Relaxed structures from a DFT study of these cases:
- Sc in place of one Si atom in the top plane of the Ni/Si-terminated NiSi(010) surface; axes b < a < c
- Sc in place of one Si atom 1.6 Å below the Ni/Si-terminated NiSi(010) surface; axes b < a < c
- Sc in place of one Si atom 3.3 Å below the Ni/Si-terminated NiSi(010) surface; axes b < a < c
- Sc in place of one Si atom 5.0 Å below the Ni/Si-terminated NiSi(010) surface; axes b < a < c

They can include metastable forms, forms that only their symmetry keeps from distorting, and reference structures, such as a clean host or a free molecule. Many lattices were held, and may come from another functional. Learned potentials proposed many of the starting structures, and made any amorphous part.

A slab (28 Ni, 1 Sc and 27 Si atoms), relaxed in rev-vdW-DF2 with the first 16 atoms held:
56
Lattice="7.6088 0 0 -0.6272 7.5829 0 0 0 23.6" pbc="T T F"
Ni 6.301 1.15 5.5
Ni 0.941 2.583 5.5
Si 3.208 2.787 5.5
Si 6.317 3.427 5.5
Ni 2.183 4.942 5.5
Ni 4.431 6.374 5.5
Si 6.699 6.578 5.5
Si 2.199 7.218 5.5
Si 4.782 0.365 7.181
Si 0.283 1.005 7.181
Ni 2.55 1.209 7.181
Ni 4.799 2.641 7.181
Si 0.664 4.156 7.181
Si 3.774 4.796 7.181
Ni 6.041 5 7.181
Ni 0.681 6.433 7.181
Si 3.194 2.794 8.83
Si 6.32 3.413 8.836
Si 6.692 6.582 8.842
Si 2.2 7.201 8.838
Ni 6.294 1.139 8.866
Ni 0.928 2.573 8.864
Ni 2.168 4.93 8.883
Ni 4.426 6.364 8.863
Si 4.77 0.367 10.516
Si 0.285 0.996 10.529
Ni 2.553 1.217 10.5
Ni 4.797 2.643 10.512
Si 0.636 4.144 10.534
Si 3.788 4.771 10.515
Ni 6.046 4.996 10.518
Ni 0.674 6.438 10.536
Ni 2.176 4.925 12.126
Ni 6.286 1.141 12.18
Ni 0.915 2.565 12.215
Si 3.178 2.78 12.197
Si 6.306 3.407 12.204
Ni 4.419 6.371 12.176
Si 6.67 6.601 12.193
Si 2.245 7.23 12.166
Ni 0.723 6.446 13.715
Ni 4.765 2.649 13.838
Si 3.761 4.794 13.836
Ni 6.027 5.022 13.8
Si 4.802 0.374 13.905
Si 0.263 0.947 13.915
Ni 2.549 1.174 13.881
Si 0.608 4.191 13.876
Ni 6.272 1.148 15.427
Ni 0.854 2.577 15.417
Si 3.129 2.886 15.449
Ni 2.126 4.933 15.385
Ni 4.427 6.332 15.377
Si 6.27 3.483 15.551
Si 2.284 7.161 15.561
Sc 7.073 6.433 15.885

A slab (28 Ni, 1 Sc and 27 Si atoms), relaxed in rev-vdW-DF2 with the first 16 atoms held:
56
Lattice="7.6088 0 0 -0.6272 7.5829 0 0 0 23.6" pbc="T T F"
Ni 6.301 1.15 5.5
Ni 0.941 2.583 5.5
Si 3.208 2.787 5.5
Si 6.317 3.427 5.5
Ni 2.183 4.942 5.5
Ni 4.431 6.374 5.5
Si 6.699 6.578 5.5
Si 2.199 7.218 5.5
Si 4.782 0.365 7.181
Si 0.283 1.005 7.181
Ni 2.55 1.209 7.181
Ni 4.799 2.641 7.181
Si 0.664 4.156 7.181
Si 3.774 4.796 7.181
Ni 6.041 5 7.181
Ni 0.681 6.433 7.181
Si 3.203 2.783 8.832
Si 6.332 3.404 8.822
Si 6.697 6.589 8.846
Si 2.194 7.206 8.842
Ni 6.29 1.137 8.89
Ni 0.94 2.574 8.852
Ni 2.163 4.932 8.853
Ni 4.419 6.369 8.902
Si 4.74 0.385 10.546
Si 0.33 0.999 10.499
Ni 2.563 1.227 10.513
Ni 4.795 2.653 10.533
Si 0.645 4.159 10.523
Si 3.752 4.704 10.478
Ni 6.055 4.984 10.476
Ni 0.682 6.449 10.557
Ni 4.397 6.266 12.001
Ni 6.328 1.221 12.059
Ni 0.942 2.606 12.197
Si 6.318 3.482 12.219
Ni 2.177 4.915 12.179
Si 6.643 6.633 12.195
Si 2.193 7.215 12.232
Si 3.214 2.713 12.292
Si 0.17 1.088 13.91
Ni 4.858 2.724 13.893
Si 0.616 4.209 13.869
Si 3.784 4.832 13.863
Ni 6.016 5.121 13.881
Ni 0.616 6.472 13.912
Sc 4.991 0.163 14.036
Ni 2.492 1.132 13.961
Ni 0.92 2.641 15.422
Ni 2.169 4.85 15.424
Si 3.215 2.779 15.465
Si 6.378 3.589 15.634
Si 6.61 6.738 15.612
Si 2.18 7.092 15.62
Ni 6.385 1.307 15.705
Ni 4.371 6.058 15.765

A slab (28 Ni, 1 Sc and 27 Si atoms), relaxed in rev-vdW-DF2 with the first 16 atoms held:
56
Lattice="7.6088 0 0 -0.6272 7.5829 0 0 0 23.6" pbc="T T F"
Ni 6.301 1.15 5.5
Ni 0.941 2.583 5.5
Si 3.208 2.787 5.5
Si 6.317 3.427 5.5
Ni 2.183 4.942 5.5
Ni 4.431 6.374 5.5
Si 6.699 6.578 5.5
Si 2.199 7.218 5.5
Si 4.782 0.365 7.181
Si 0.283 1.005 7.181
Ni 2.55 1.209 7.181
Ni 4.799 2.641 7.181
Si 0.664 4.156 7.181
Si 3.774 4.796 7.181
Ni 6.041 5 7.181
Ni 0.681 6.433 7.181
Ni 0.942 2.584 8.844
Si 3.213 2.797 8.848
Si 6.688 6.558 8.848
Si 2.202 7.205 8.828
Ni 6.281 1.138 8.888
Si 6.306 3.408 8.855
Ni 2.172 4.931 8.859
Ni 4.419 6.365 8.884
Si 0.354 0.966 10.436
Si 4.729 0.38 10.526
Ni 2.564 1.228 10.493
Si 0.634 4.154 10.518
Si 3.759 4.768 10.516
Ni 6.041 4.969 10.539
Ni 0.713 6.429 10.517
Ni 4.763 2.664 10.599
Ni 6.349 1.166 11.972
Ni 0.906 2.574 12.127
Ni 4.399 6.362 12.088
Si 6.665 6.66 12.123
Ni 2.187 4.926 12.195
Si 2.23 7.226 12.243
Si 3.169 2.724 12.327
Si 6.14 3.37 12.371
Si 0.527 4.201 13.682
Si 3.858 4.797 13.825
Ni 6.061 5.218 13.775
Ni 0.599 6.489 13.839
Si 0.126 1.067 13.856
Ni 2.379 1.17 13.881
Sc 4.957 0.824 14.068
Ni 5.443 3.257 15.041
Ni 0.914 2.662 15.325
Si 3.246 2.81 15.268
Ni 2.044 4.85 15.296
Si 2.279 7.081 15.337
Ni 4.344 6.21 15.497
Si 6.592 6.643 15.594
Ni 6.624 1.182 15.842
Si 7.243 4.361 16.083

A slab (28 Ni, 1 Sc and 27 Si atoms), relaxed in rev-vdW-DF2 with the first 16 atoms held:
56
Lattice="7.6088 0 0 -0.6272 7.5829 0 0 0 23.6" pbc="T T F"
Ni 6.301 1.15 5.5
Ni 0.941 2.583 5.5
Si 3.208 2.787 5.5
Si 6.317 3.427 5.5
Ni 2.183 4.942 5.5
Ni 4.431 6.374 5.5
Si 6.699 6.578 5.5
Si 2.199 7.218 5.5
Si 4.782 0.365 7.181
Si 0.283 1.005 7.181
Ni 2.55 1.209 7.181
Ni 4.799 2.641 7.181
Si 0.664 4.156 7.181
Si 3.774 4.796 7.181
Ni 6.041 5 7.181
Ni 0.681 6.433 7.181
Ni 6.301 1.127 8.841
Si 3.181 2.802 8.849
Si 6.391 3.433 8.79
Si 6.683 6.579 8.839
Si 2.193 7.176 8.817
Ni 0.927 2.569 8.883
Ni 2.159 4.929 8.857
Ni 4.41 6.368 8.91
Ni 4.895 2.688 10.337
Ni 2.476 1.165 10.418
Si 4.708 0.408 10.542
Si 3.771 4.791 10.547
Ni 6.066 4.995 10.522
Ni 0.641 6.426 10.544
Si 0.223 0.976 10.557
Si 0.712 4.144 10.592
Ni 6.18 1.172 12.216
Ni 0.886 2.521 12.204
Si 6.295 3.436 12.236
Ni 2.211 4.979 12.239
Ni 4.368 6.419 12.244
Si 6.634 6.583 12.228
Si 2.109 7.288 12.25
Sc 3.464 2.585 12.334
Si 0.181 0.998 13.917
Si 0.681 4.122 13.854
Ni 6.096 5.023 13.925
Ni 0.608 6.408 13.894
Si 4.762 0.509 14.034
Si 3.796 4.837 13.974
Ni 2.416 1.082 14.079
Ni 5.055 2.783 14.271
Ni 0.93 2.546 15.467
Si 3.167 2.832 15.469
Ni 2.098 4.869 15.49
Ni 4.416 6.399 15.469
Ni 6.366 1.12 15.614
Si 6.7 6.594 15.639
Si 2.247 7.09 15.595
Si 6.586 3.581 15.799

A slab (28 Ni, 1 Sc and 27 Si atoms), relaxed in rev-vdW-DF2 with the first 16 atoms held:
56
Lattice="7.6088 0 0 -0.6272 7.5829 0 0 0 23.6" pbc="T T F"
Ni 6.301 1.15 5.5
Ni 0.941 2.583 5.5
Si 3.208 2.787 5.5
Si 6.317 3.427 5.5
Ni 2.183 4.942 5.5
Ni 4.431 6.374 5.5
Si 6.699 6.578 5.5
Si 2.199 7.218 5.5
Si 4.782 0.365 7.181
Si 0.283 1.005 7.181
Ni 2.55 1.209 7.181
Ni 4.799 2.641 7.181
Si 0.664 4.156 7.181
Si 3.774 4.796 7.181
Ni 6.041 5 7.181
Ni 0.681 6.433 7.181
Ni 0.913 2.5 8.732
Ni 2.203 5.014 8.796
Ni 6.297 1.134 8.903
Si 3.172 2.827 8.862
Si 6.283 3.427 8.856
Ni 4.423 6.408 8.899
Si 6.705 6.535 8.901
Si 2.196 7.275 8.887
Si 4.769 0.411 10.581
Si 0.275 1.039 10.6
Ni 2.528 1.312 10.593
Ni 4.757 2.698 10.6
Sc 0.804 3.969 10.648
Si 3.675 4.862 10.599
Ni 5.984 4.987 10.583
Ni 0.707 6.518 10.578
Si 6.705 6.541 12.242
Ni 6.283 1.128 12.275
Si 3.138 2.823 12.334
Si 6.258 3.434 12.342
Ni 4.432 6.417 12.26
Si 2.202 7.295 12.282
Ni 2.238 5.046 12.426
Ni 0.879 2.44 12.549
Si 4.802 0.354 13.998
Ni 2.56 1.155 14.039
Ni 4.765 2.642 13.962
Si 0.633 4.208 13.954
Si 3.832 4.844 14.036
Ni 6.051 5.048 14.019
Ni 0.665 6.456 13.973
Si 0.217 0.88 14.064
Ni 0.891 2.552 15.435
Ni 2.15 4.925 15.508
Ni 6.241 1.108 15.603
Si 3.126 2.861 15.568
Si 6.378 3.384 15.577
Ni 4.421 6.379 15.612
Si 2.279 7.167 15.652
Si 6.698 6.616 15.754
